DFT results

| compound | symmetry | case | method | remark | substitution energy E_sub [eV] |
|---|---|---|---|---|---|
| MgBrI | - | Te substitutional on I (Te_I) in a sheet, 1 in 12 | PBEsol | - | 2.36 |
| SnZnPd4Li2 | R-3m | Ag substitutional on Zn (Ag_Zn), 1 in 4 | PBEsol | - | 1.13 |
| HgMgS2 | R3m | Cl substitutional on S (Cl_S) (next to 1 Hg and 3 Mg), 1 in 14 | PBE | - | 0.16 |
| rocksalt hafnium mononitride | Fm-3m | S substitutional on N (S_N), 1 in 16 | PBEsol | - | 2.89 |
| MgCdZnO3 | P1 | N substituting for O (next to 1 Cd and 3 Mg), 1 in 12 | PBEsol | - | 5.40 |
| Sn3Ge4Si3 | Cm | Al substitutional on Si (Al_Si) (site 2 of 3), 1 in 9 | PBEsol | doubtful: the k-mesh, or the interpolation on it, may be too coarse | 0.21 |
| antimony sulfide iodide (SbSI) | Pnma | Te substitutional on I (Te_I), 1 in 8 | LDA | doubtful: it includes the strain energy of another functional's geometry | 1.89 |
| Sn3CuO4 | P4mm | Bi substitutional on Cu (Bi_Cu), 1 in 4 | rev-vdW-DF2 | - | -1.31 |
| Pd2CaGe2 | I4/mmm | Sr substitutional on Ca (Sr_Ca), 1 in 5 | PBEsol | - | 0.06 |
| Ge7Si3 | Cm | P substituting for Ge (site 1 of 7), 1 in 21 | SevenNet-l3i5 (machine-learned potential) | - | 0.22 |
| ZrSi2 | Fddd | Ni substituting for Si, 1 in 24 | PET-OMat-S (machine-learned potential) | - | 1.01 |
| Li7Pb2 | Cmmm | Sb substituting for Pb (next to 13 Li and 1 Pb), 1 in 8 | r²SCAN+rVV10 | - | -1.18 |
| Ge2Si3 | Imm2 | Ga substituting for Ge (site 2 of 4), 1 in 12 | PET-OMat-S (machine-learned potential) | - | 0.30 |
| Ge3Si2C | Cm | Bi substitutional on Ge (Bi_Ge) (next to 1 C), 1 in 18 | PET-MAD-S 1.6 (machine-learned potential) | - | 1.90 |
| VCo2Sn | Fm-3m | Pb substituting for Sn, 1 in 8 | r2SCAN | doubtful: it includes the strain energy of another functional's geometry | 1.42 |
| CdZnO2 | P3m1 | La substituting for Cd, 1 in 9 | SevenNet-0 (machine-learned potential) | - | -4.67 |